With GGA-PBEsol, we obtain for Hf$_2$MoTl (P4/mmm, no. 123) (elements: metals) an energy of the cheapest swap of two unlike atoms of 1.41 eV.